Q: What does DFT-r2SCAN give for the O_C–Sn_C pair in cubic diamond (C) (net charge 0 e) (remark: such values missed their lab check)?
A: The initial-state C 1s core-level binding-energy shift relative to the perfect crystal, averaged over 2 atoms 2.9 Å from the defect center is 0.14 eV, the carbon 1s initial-state chemical shift in binding energy, referenced to the perfect lattice and averaged over the 2 atoms in the lower-valued of 2 distinct sets lying 3.0 Å from the centre of the defect is -0.10 eV, the C 1s BE shift vs. defect-free bulk in the initial-state approximation (single atom 3.0 Å from the defect centre, higher-valued of 2 environments at this distance) is 0.21 eV and the initial-state C 1s core-level binding energy shift relative to the pristine crystal for an atom 3.3 Å from the defect center is 0.23 eV.

Q: What does DFT-r2SCAN give for Mg on Si's site next to interstitial C in 4H-SiC (P63mc) (4H polytype, charge 0, on the Si site with 4 C at 1.88 to 1.89 Å and the C site with 4 Si at 1.88 to 1.90 Å) (remark: such values missed their lab check)?
A: The initial-state C 1s core-level binding energy shift relative to the pristine crystal for an atom 1.1 Å from the defect center is 1.25 eV, the initial-state C 1s core-level binding energy shift relative to the pristine crystal for an atom 1.4 Å from the defect center is 2.02 eV, the initial-state C 1s core-level binding energy shift relative to the pristine crystal for an atom 2.3 Å from the defect center is -0.97 eV, the Si 2p binding energy shift from the defect-free crystal in the initial-state approximation, for one atom 2.6 Å from the defect centre (lower value of 2 site types at this distance) is 0.49 eV, the Si 2p BE shift vs. defect-free bulk in the initial-state approximation (single atom 2.6 Å from the defect centre, higher-valued of 2 environments at this distance) is 0.61 eV and the C 1s binding energy shift from the defect-free crystal in the initial-state approximation, for one atom 2.6 Å from the defect centre (lower value of 2 site types at this distance) is -1.11 eV.